Simulation summary

## Tl2BiGaI6 in R3
r²SCAN+rVV10 results
mean Tl Bader volume: 36.0 Å3
mean Bi Bader volume: 24.6 Å3
mean Ga Bader volume: 21.9 Å3
mean I Bader volume: 50.6 Å3

## Mg2Co in I4/mcm
r²SCAN results
mean Mg Bader volume: 8.4 Å3
mean Co Bader volume: 34.8 Å3

## LaTiGe3 in P63/mmc
r²SCAN results
mean La Bader volume: 21.5 Å3
mean Ti Bader volume: 11.3 Å3
mean Ge Bader volume: 23.1 Å3

## Fe13O15 in P-1
r²SCAN+U results
mean Fe Bader volume: 8.8 Å3
mean O Bader volume: 12.1 Å3

## CuZr6N4 in Cmcm
r²SCAN results
mean Cu Bader volume: 22.4 Å3
mean Zr Bader volume: 13.6 Å3
mean N Bader volume: 12.8 Å3

## Mg3Pd2Sn in Cmmm
r²SCAN results
mean Mg Bader volume: 6.2 Å3
mean Pd Bader volume: 28.6 Å3
mean Sn Bader volume: 30.5 Å3

## InNbTeO5(TeO3) in Pca21
r²SCAN results
mean In Bader volume: 11.7 Å3
mean Nb Bader volume: 9.2 Å3
mean Te Bader volume: 16.5 Å3
mean O Bader volume: 13.4 Å3

## Pd3Au13 in Amm2
r²SCAN results
mean Pd Bader volume: 15.4 Å3
mean Au Bader volume: 17.4 Å3

## ScMoN2 in R-3m
r²SCAN results
mean Sc Bader volume: 8.2 Å3
mean Mo Bader volume: 11.6 Å3
mean N Bader volume: 11.2 Å3

## Rb5ThO5 in C2/m
r²SCAN results
mean Rb Bader volume: 26.4 Å3
mean Th Bader volume: 19.3 Å3
mean O Bader volume: 18.3 Å3

## C10H10O2 in P-1
r²SCAN+rVV10 results
mean C Bader volume: 10.0 Å3
mean H Bader volume: 5.9 Å3
mean O Bader volume: 17.3 Å3

## BaRuSb2 in Cmcm
r²SCAN+rVV10 results
mean Ba Bader volume: 26.7 Å3
mean Ru Bader volume: 21.9 Å3
mean Sb Bader volume: 29.9 Å3

## Rb3CeAc2Te6 in C2/m
r²SCAN+rVV10 results
mean Rb Bader volume: 30.4 Å3
mean Ce Bader volume: 23.4 Å3
mean Ac Bader volume: 27.8 Å3
mean Te Bader volume: 55.4 Å3

## C20H20Cl2CoN4O10 in P-1
r²SCAN+rVV10 results
mean N Bader volume: 14.0 Å3
mean H Bader volume: 5.2 Å3
mean Co Bader volume: 9.3 Å3
mean C Bader volume: 10.4 Å3
mean O Bader volume: 16.4 Å3
mean Cl Bader volume: 5.5 Å3

## YGaBr in P-3m1
r²SCAN+rVV10 results
mean Y Bader volume: 16.3 Å3
mean Ga Bader volume: 23.2 Å3
mean Br Bader volume: 37.6 Å3

## Zr5Ge4 in Pnma
r²SCAN results
mean Zr Bader volume: 15.7 Å3
mean Ge Bader volume: 23.9 Å3